Simulation summary

DFT (r2SCAN) gives RhIrIn2 (Fm-3m) a states at Fermi level with spin-orbit coupling of 0.57 per eV per atom. DFT (r2SCAN) gives La2Pt4Sn3Ge (#115) a states at Fermi level with spin-orbit coupling of 0.51 per eV per atom. DFT (r2SCAN) predicts that CuAu9In2 (#123) has a states at Fermi level with spin-orbit coupling of 0.31 per eV per atom. DFT (r2SCAN) predicts that Cu2Ag5Au5 (#12) has a states at Fermi level with spin-orbit coupling of 0.25 per eV per atom. DFT (r2SCAN) gives Mg2Pd3Sn (#166) a states at Fermi level with spin-orbit coupling of 0.20 per eV per atom. DFT (r2SCAN) predicts that In12Ga7Sn (R-3) has a states at Fermi level with spin-orbit coupling of 0.44 per eV per atom. DFT (r2SCAN) gives Ag2PaF8 (#42) a states at Fermi level with spin-orbit coupling of 0.07 per eV per atom. DFT (r2SCAN) gives La2Ni3IrSn4 (#115) a states at Fermi level with spin-orbit coupling of 0.52 per eV per atom. r2SCAN+rVV10 gives MgPt3O8 (#166) a states at Fermi level with spin-orbit coupling of 0.12 per eV per atom and a cohesive energy with spin-orbit coupling of 4.35 eV/atom. DFT (r2SCAN) gives ZrPtSi3 (P2/m) a states at Fermi level with spin-orbit coupling of 0.24 per eV per atom and a cohesive energy with spin-orbit coupling of 5.60 eV/atom. r2SCAN+rVV10 predicts that La3Sb2S (#164) has a states at Fermi level with spin-orbit coupling of 0.35 per eV per atom. DFT (r2SCAN) predicts that Na3Cr2USe6 (#12) has a states at Fermi level with spin-orbit coupling of 0.12 per eV per atom. DFT (r2SCAN) predicts that Y3IrPd2Sn3 (#189) has a states at Fermi level with spin-orbit coupling of 0.43 per eV per atom. r2SCAN+rVV10 gives BaHfSe3 (#194) a states at Fermi level with spin-orbit coupling of 0.018 per eV per atom. DFT (r2SCAN) predicts that Hf2Cr3Si (#166) has a states at Fermi level with spin-orbit coupling of 0.82 per eV per atom and a cohesive energy with spin-orbit coupling of 4.72 eV/atom. DFT (r2SCAN) gives La4MgIr (#216) a states at Fermi level with spin-orbit coupling of 0.81 per eV per atom and a cohesive energy with spin-orbit coupling of 4.34 eV/atom. DFT (r2SCAN) gives YScAu2 (#38) a states at Fermi level with spin-orbit coupling of 0.75 per eV per atom. DFT (r2SCAN) predicts that PdBi (P21/c) has a states at Fermi level with spin-orbit coupling of 0.52 per eV per atom. DFT (r2SCAN) gives Cu3Au2Zn8 (Cmmm) a states at Fermi level with spin-orbit coupling of 0.29 per eV per atom. DFT (r2SCAN) predicts that MnPd6Au3 (#55) has a states at Fermi level with spin-orbit coupling of 0.54 per eV per atom. DFT (r2SCAN) predicts that YPt4GaAl2 (#166) has a states at Fermi level with spin-orbit coupling of 0.21 per eV per atom. DFT (r2SCAN) predicts that Pu2C2Br (#15) has a states at Fermi level with spin-orbit coupling of 0.86 per eV per atom. DFT (r2SCAN) predicts that TaNb6W5 (Immm) has a states at Fermi level with spin-orbit coupling of 0.83 per eV per atom and a cohesive energy with spin-orbit coupling of 6.98 eV/atom. DFT (r2SCAN) gives CuTaNbTe4 (#6) a states at Fermi level with spin-orbit coupling of 0.42 per eV per atom.